DFT results

HSE06 run on BeRaSe2 (No. 12) finished: calculated least direct gap = 3.41 eV
r2SCAN run on CaO4S (No. 82) finished: density = 1.54 g/cm³, cohesive energy = 4.95 eV/atom [experiment: CaO4S (Cmcm): density = 2.96 g/cm³ (anhydrous), cohesive energy = 2887.8 kJ/mol (298 K, standard enthalpy of atomisation)]
r2SCAN run on Mo3Si6H (C2), no spin finished: density = 6.14 g/cm³, cohesive energy = 4.99 eV/atom, states at Fermi level = 0.204 per eV per atom
r2SCAN+rVV10 run on (10-17) BrCuO2Sr2 surface (No. 166) finished: surface energy = 0.68 J/m²
r2SCAN run on AlMgSi (No. 62) finished: density = 2.51 g/cm³, energy above competing phases = 77 meV/atom, cohesive energy = 3.35 eV/atom, states at Fermi level = 0.24 per eV per atom
r2SCAN run on LaPt (No. 63) finished: volume = 25.3 Å³ per atom
r2SCAN run on La on 3-plane ZnSe on InP(110) finished: electron barrier = 0.314 eV
PBEsol run on MgO: MgO with 2 B and 1 C added, and 1 Mg removed, in charge state −2, structure 0fda15 finished: energy from the start = -0.17 eV
PET-MAD (on structures that it relaxed, not DFT) run on (001) Ge2LaRh2 surface (No. 139) finished: barrier to splitting gaseous H2 by a learned potential, which relaxed the structures = 0.67 eV, barrier to splitting adsorbed H2 by a learned potential, which relaxed the structures = 0.73 eV
r2SCAN+rVV10 run on Te4Tl2Zn3 (No. 21) finished: net magnetic moment = 0.00 μB per atom
r2SCANh run on Ag3NbTe4 (P-43m) finished: formation energy = -0.35 eV per atom
r2SCAN+rVV10 run on ILaSn (No. 139) finished: net magnetic moment = 0.00 μB per atom
r2SCAN run on Li3AgCl4 (P-43m) finished: formation energy = -1.69 eV per atom
band alignment in G0W0 (on r2SCAN's bands) run on (010) F8SbTl surface (No. 65) finished: ionisation energy by G0W0 = 13.03 eV, electron affinity by G0W0 at the most stable face = 6.29 eV
PBE run on Ir3Pd/Ru(0001), 25 °C, 1 Pa finished: lowest exchange energy with the second layer = 0.16 eV, barrier of O + H = 1.18 eV, barrier of OH + H = 0.49 eV, log10 of the cleaning time in seconds = 5.75
r2SCAN+rVV10 run on Br6K3Sc (No. 146) finished: volume = 34.7 Å³ per atom